We ran r²SCAN+D3(BJ) on V_P× (site 3 of 6) in orthorhombic In4Ga3P6As (Imm2) (28-atom cell, from the pure elements) and found that its formation energy E_f is 2.7 eV.
We ran revTPSS on monoclinic BaCa3Pd2O6 (C2) and found that its theoretical electronic band gap is 0.6 eV.
We ran HSE on rhombohedral In5Al3As8 (R3m) and found that its theoretical maximum gap around the Fermi energy is 1.056 eV and its theoretical highest occupied to lowest unoccupied eigenvalue gap is 1.056 eV.
When a (100) slab of orthorhombic LaFe2PN (Cmcm) (3.7 Å film) is calculated with r²SCAN+rVV10, the density of states within about 0.2 eV of the Fermi energy is 0.657 states/eV per atom.
When VGaO3 (P63/mmc) is calculated with SevenNet-0 (machine-learned potential), the mean atomic volume is 11 Å^3/atom.
We ran HISS on the (111) surface of In3Sn (Pm-3m) (5.4 Å film) (remark: doubtful: it includes the strain energy of another functional's geometry) and found that its surface energy γ is 0.4 J m-2.
When triclinic Co2Pt3NiCu2 (P-1) is calculated with HSE, the net spin moment is 0.7 Bohr magnetons per atom.
We ran vdW-DF-C09 on monoclinic Hf4PtS10 (C2/m) (remark: doubtful) and found that its electron band mass is 0.90 m0.
We ran rVV10 on S_Mo× (site 1 of 2) in trigonal Ta2Mo2S3Se5 (P3m1) (36-atom cell, from the pure elements) and found that its formation energy E_f is 4.7 eV.
When the (11-20) surface of Mg4IrPtAl2 (P-6m2) (4.3 Å film) is calculated with HSE, the theoretical electronic band gap is 0.0 eV.
We ran SevenNet-l3i5 (machine-learned potential) on Ga_Sn in tetragonal Cd2SnSiAs4 (I-4) (1 in 4) and found that its energy of substitution is -0.2 eV.
When Ag substituting for Pt in MgIrPtZn (F-43m) (1 in 8) is calculated with r²SCAN, the unit-cell parameter a is 6.124 Å, the average nearest-neighbor distance at the 8-coordinate dopant site is 2.680 Å and the relative change in volume per atom is 0.585 %.
We ran r²SCAN on Ir_Zn (site 1 of 8) in trigonal ZnS (P3m1) (12.5% Ir) and found that its theoretical highest occupied to lowest unoccupied eigenvalue gap is 0.000 eV.
When tetragonal Cu3Zn (I4/mmm) is calculated with HSE, the density of states within about 0.4 eV of the Fermi energy is 0.226 states/eV per atom.
We ran optB88-vdW on W_Ta in hexagonal Ta2Ni3Zn (P63/mmc) (1 in 12) (remark: doubtful: it includes the strain energy of another functional's geometry) and found that its energy of substitution is 0.6 eV.
When a neutral Zn vacancy (site 1 of 3) in La2AgZn4Ge3 (P-4m2) (30-atom cell) is calculated with r²SCAN, the mean radial shift ⟨Δr⟩ of the defect's first neighbours (negative if inward) is -0.044 Å and the maximum atomic displacement in the host lattice is 0.098 Å.
When TaNb7Ru (Imm2) is calculated with PET-OMat-S (machine-learned potential), the bulk elastic modulus is 189 GPa.
When a (110) slab of cubic ScAgCuIn (F-43m) (9.2 Å film) is calculated with r²SCAN, the surface energy γ is 1.3 J m-2.
We ran HISS on Nb substituting for Hf (4-fold site) in HfZrS3Te (P2/m) (1 in 4) and found that its theoretical highest occupied to lowest unoccupied eigenvalue gap is 0.000 eV.
When V_Br× in triclinic TlGeF2Br (P-1) (30-atom cell) is calculated with rVV10 (remark: doubtful: this method may have relaxed the cell to another structure than the given one), the total spin moment per cell is 1 μB and the largest single-site spin moment (m_max) is 0.118 μB.
When V_S× (site 2 of 6) in trigonal Hf3Zr2S6Se4 (P3m1) (45-atom cell) is calculated with r²SCAN+D3(BJ), the mean radial shift ⟨Δr⟩ of the defect's first neighbours (negative if inward) is 0.311 Å and the maximum atomic displacement in the host lattice is 0.328 Å.
Experimentally, bulk ZrW2O8 (P213) has a band gap of 4.0 eV (powder). We ran HSE06+D3(BJ) on a free-standing 2D crystal of trigonal ZrW2O8 (P-3m1) (2 layers) and found that its theoretical min. direct gap is 4.962 eV.
When P substituting for Sb in famatinite Cu3SbS4 (I-42m) (1 in 4) is calculated with r²SCAN+SOC (remark: doubtful: it includes the strain energy of another functional's geometry), the energy of substitution is -0.2 eV.
When Sn_In in rhombohedral La3Ir8In (R3m) (1 in 4) is calculated with SevenNet-0 (machine-learned potential), the energy of substitution is 0.1 eV.